Calculated properties

Q: What does MS2 give for ordered Al2Se1.5S0.5Te [Cm, monoclinic]?
A: The theoretical energy band gap is 2.9 eV.

Task: estimate the HSE06 result for MgCdZnHgSe4 [Pm] (2 + 2 superlattice).
Answer: theoretical energy band gap 1.5 eV

Task: estimate the r2SCAN result for BeHgSiGeAs4 [I-4, tetragonal] (3 + 3 superlattice).
Answer: theoretical energy band gap 0.8 eV

Q: What does r2SCAN give for BaAg2Al [Cmcm, orthorhombic]?
A: The theoretical energy band gap is 0.0 eV.

Q: What does B1WC give for CsLaS2 [R-3m]?
A: The theoretical energy band gap is 3.4 eV.

Q: What does WC give for CsTlPdSe2 [Imm2, orthorhombic]?
A: The theoretical energy band gap is 0.6 eV.

Q: What does HSE06 give for AgCuAuI4 [I-4, tetragonal]?
A: The theoretical energy band gap is 0.0 eV.

Q: What does r2SCAN give for Ta3Ga [Cmcm, orthorhombic]?
A: The theoretical energy band gap is 0.0 eV.

Task: estimate the PBEsol result for Sc2CuAl3 [P3m1].
Answer: theoretical energy band gap 0.0 eV

Task: estimate the HSE12s result for a 2D form of ZnSnO3 (two layers, parallel, O over O).
Answer: theoretical energy band gap 0.2 eV

Task: estimate the N12 result for Mo4IrRhCo2 [P4/mmm, tetragonal] (1 + 1 superlattice).
Answer: theoretical energy band gap 0.0 eV

Q: What does HSE06 give for CaLaCuSe3 [P2_1/m, monoclinic]?
A: The theoretical energy band gap is 1.4 eV.